Within r2SCAN+U, CaFe2HO9P2 [Pbam] is found to have a mean Bader charge on calcium atoms of 1.67 e, a mean Bader charge on iron atoms of 1.77 e, a mean Bader charge on hydrogen atoms of 0.63 e, a mean Bader charge on phosphorus atoms of 3.87 e and a mean Bader charge on oxygen atoms of -1.51 e.
La6Sb2Se3Te [C2/m] was studied in r2SCAN+rVV10, where its mean Bader charge on lanthanum atoms equals 1.55 e, its mean Bader charge on antimony atoms equals -1.69 e, its mean Bader charge on tellurium atoms equals -1.40 e and its mean Bader charge on selenium atoms equals -1.51 e.
Ca2Ge3Pt7Sc [I-4m2] was studied in r2SCAN meta-GGA, where its mean Bader charge on calcium atoms equals 1.46 e, its mean Bader charge on scandium atoms equals 1.74 e, its mean Bader charge on platinum atoms equals -0.81 e and its mean Bader charge on germanium atoms equals 0.35 e.
Ca2Ir3Np [R-3m] was studied in r2SCAN meta-GGA, where its mean Bader charge on calcium atoms equals 1.34 e, its mean Bader charge on neptunium atoms equals 0.91 e and its mean Bader charge on iridium atoms equals -1.20 e.
Pd2RuTi3 [P4/mmm] was studied in r2SCAN meta-GGA, where its mean Bader charge on titanium atoms equals 1.39 e, its mean Bader charge on ruthenium atoms equals -1.53 e and its mean Bader charge on palladium atoms equals -1.32 e.
AsHf9W4 [P6_3/mmc] was studied in r2SCAN meta-GGA, where its mean Bader charge on hafnium atoms equals 0.91 e, its mean Bader charge on tungsten atoms equals -1.55 e and its mean Bader charge on arsenic atoms equals -2.01 e.
NbPd14Zn [P4/mmm] was studied in r2SCAN meta-GGA, where its mean Bader charge on niobium atoms equals 1.58 e, its mean Bader charge on palladium atoms equals -0.16 e and its mean Bader charge on zinc atoms equals 0.60 e.
SbZr2 [P-62m] was studied in r2SCAN meta-GGA, where its mean Bader charge on zirconium atoms equals 0.96 e and its mean Bader charge on antimony atoms equals -1.92 e.
Within r2SCAN meta-GGA, MgRh2Sb [P4/mmm] is found to have a mean Bader charge on magnesium atoms of 1.63 e, a mean Bader charge on rhodium atoms of -0.90 e and a mean Bader charge on antimony atoms of 0.18 e.
Within r2SCAN meta-GGA, KFeTiSe3 [P21/m] is found to have a mean Bader charge on potassium atoms of 0.82 e, a mean Bader charge on iron atoms of 0.73 e, a mean Bader charge on titanium atoms of 1.65 e and a mean Bader charge on selenium atoms of -1.07 e.
Within r2SCAN meta-GGA, GaNb2Ni3 [P6_3/mmc] is found to have a mean Bader charge on niobium atoms of 0.93 e, a mean Bader charge on nickel atoms of -0.57 e and a mean Bader charge on gallium atoms of -0.16 e.
Within r2SCAN+rVV10, At3KNa2 [I4/mmm] is found to have a mean Bader charge on potassium atoms of 0.79 e, a mean Bader charge on sodium atoms of 0.87 e and a mean Bader charge on astatine atoms of -0.84 e.
Within r2SCAN meta-GGA, InPtTb [P-62m] is found to have a mean Bader charge on terbium atoms of 1.62 e, a mean Bader charge on platinum atoms of -1.73 e and a mean Bader charge on indium atoms of 0.11 e.
NiSi2 [Fm-3m] was studied in r2SCAN meta-GGA, where its mean Bader charge on nickel atoms equals -0.97 e and its mean Bader charge on silicon atoms equals 0.48 e.
Within r2SCAN+rVV10, Fr2LiTlBr6 [Fm-3m] is found to have a mean Bader charge on francium atoms of 0.86 e, a mean Bader charge on lithium atoms of 0.91 e, a mean Bader charge on thallium atoms of 1.18 e and a mean Bader charge on bromine atoms of -0.64 e.
Within r2SCAN meta-GGA, AlBa3Ge2In [Imm2] is found to have a mean Bader charge on barium atoms of 1.18 e, a mean Bader charge on indium atoms of -0.74 e, a mean Bader charge on aluminum atoms of 0.62 e and a mean Bader charge on germanium atoms of -1.71 e.
Cl5ORb2U [I4mm] was studied in r2SCAN+U, where its mean Bader charge on rubidium atoms equals 0.90 e, its mean Bader charge on uranium atoms equals 2.59 e, its mean Bader charge on oxygen atoms equals -0.98 e and its mean Bader charge on chlorine atoms equals -0.68 e.
Within r2SCAN meta-GGA, Ga2GePt8 [C2/m] is found to have a mean Bader charge on platinum atoms of -0.35 e, a mean Bader charge on gallium atoms of 0.95 e and a mean Bader charge on germanium atoms of 0.93 e.
Within r2SCAN+rVV10, C2H18N18 [P-1] is found to have a mean Bader charge on carbon atoms of 1.46 e, a mean Bader charge on hydrogen atoms of 0.45 e and a mean Bader charge on nitrogen atoms of -0.61 e.
Si4Ti3Y2 [P2_1/c] was studied in r2SCAN meta-GGA, where its mean Bader charge on yttrium atoms equals 1.55 e, its mean Bader charge on titanium atoms equals 1.20 e and its mean Bader charge on silicon atoms equals -1.68 e.
Within r2SCAN meta-GGA, Rh3Sc5 [Cmmm] is found to have a mean Bader charge on scandium atoms of 1.38 e and a mean Bader charge on rhodium atoms of -2.30 e.
La2RuZn3 [R-3m] was studied in r2SCAN meta-GGA, where its mean Bader charge on lanthanum atoms equals 1.16 e, its mean Bader charge on ruthenium atoms equals -1.03 e and its mean Bader charge on zinc atoms equals -0.43 e.
Within r2SCAN meta-GGA, Ge7Sn [P-43m] is found to have a mean Bader charge on tin atoms of 0.33 e and a mean Bader charge on germanium atoms of -0.05 e.
CdO6PdTe [P-31c] was studied in r2SCAN meta-GGA, where its mean Bader charge on cadmium atoms equals 1.46 e, its mean Bader charge on palladium atoms equals 1.53 e, its mean Bader charge on tellurium atoms equals 3.37 e and its mean Bader charge on oxygen atoms equals -1.06 e.
Within r2SCAN meta-GGA, IrSrZn3 [C2/m] is found to have a mean Bader charge on strontium atoms of 1.37 e, a mean Bader charge on iridium atoms of -1.48 e and a mean Bader charge on zinc atoms of 0.04 e.
Ca2IrNiSn2 [Ibam] was studied in r2SCAN meta-GGA, where its mean Bader charge on calcium atoms equals 1.36 e, its mean Bader charge on nickel atoms equals -0.45 e, its mean Bader charge on iridium atoms equals -1.27 e and its mean Bader charge on tin atoms equals -0.50 e.
Within r2SCAN meta-GGA, AlNiSi2Sr [I-4m2] is found to have a mean Bader charge on strontium atoms of 1.31 e, a mean Bader charge on nickel atoms of -0.43 e, a mean Bader charge on aluminum atoms of 1.86 e and a mean Bader charge on silicon atoms of -1.37 e.
B2GdOs2 [Fddd] was studied in r2SCAN meta-GGA, where its mean Bader charge on gadolinium atoms equals 1.68 e, its mean Bader charge on osmium atoms equals -0.59 e and its mean Bader charge on boron atoms equals -0.25 e.
La6SiP2Se3 [C2/m] was studied in r2SCAN+rVV10, where its mean Bader charge on lanthanum atoms equals 1.62 e, its mean Bader charge on silicon atoms equals -1.88 e, its mean Bader charge on phosphorus atoms equals -1.82 e and its mean Bader charge on selenium atoms equals -1.41 e.
Within r2SCAN meta-GGA, Ag2AuSr3 [Cmmm] is found to have a mean Bader charge on strontium atoms of 1.31 e, a mean Bader charge on silver atoms of -1.20 e and a mean Bader charge on gold atoms of -1.52 e.
FrO3Sb [R-3] was studied in r2SCAN+rVV10, where its mean Bader charge on francium atoms equals 0.87 e, its mean Bader charge on antimony atoms equals 3.02 e and its mean Bader charge on oxygen atoms equals -1.30 e.
Within r2SCAN meta-GGA, PtRhY2 [Amm2] is found to have a mean Bader charge on yttrium atoms of 1.68 e, a mean Bader charge on rhodium atoms of -1.57 e and a mean Bader charge on platinum atoms of -1.80 e.